Calculated properties

Y3Co2 (Pnnm); r2SCAN meta-GGA; DOS at the Fermi level: 0.65 per eV per atom
AgRhSnS3 (Cmcm); r2SCAN meta-GGA; DOS at the Fermi level: 0.15 per eV per atom
SrAu<sub>3</sub>Al<sub>2</sub> (Pnma); r2SCAN meta-GGA; DOS at the Fermi level: 0.39 per eV per atom
Zr<sub>4</sub>Al<sub>2</sub>S (C2/m); r2SCAN meta-GGA; DOS at the Fermi level: 0.63 per eV per atom
Ni5RuRh6 (Cmmm); r2SCAN meta-GGA; DOS at the Fermi level: 1.01 per eV per atom
Ti<sub>2</sub>CrPt (P4/mmm); r2SCAN meta-GGA; DOS at the Fermi level: 0.52 per eV per atom
Lu<sub>2</sub>Ni<sub>21</sub>B<sub>6</sub> (Fm-3m); r2SCAN meta-GGA; DOS at the Fermi level: 0.51 per eV per atom
La<sub>4</sub>Pd<sub>3</sub>Ga (Pmm2); r2SCAN meta-GGA; DOS at the Fermi level: 0.73 per eV per atom
Hf<sub>3</sub>Ti<sub>2</sub>Cu<sub>3</sub> (Immm); r2SCAN meta-GGA; DOS at the Fermi level: 0.96 per eV per atom
Zr<sub>4</sub>Ir (I4/m); r2SCAN meta-GGA; DOS at the Fermi level: 1.03 per eV per atom
YTiSb (I4/mmm); r2SCAN meta-GGA; DOS at the Fermi level: 0.60 per eV per atom
YZnAl (C2/m); r2SCAN meta-GGA; DOS at the Fermi level: 0.45 per eV per atom